According to r2SCAN+rVV10, the ligand transfer Cl* + Hhfac → hfac* + HCl, which hands hfac to a top Hf atom (originally bonded to 4 O and 3 Cl) on Cl-covered monoclinic HfO₂(1̄11), 9.2 Cl atoms/nm² (1.31 nm² surface cell) (remark: a far lower form of the product probably exists; includes the strain of a crowded layer) has a length of the newly formed O-Hf bond in the product of 2.16 Å.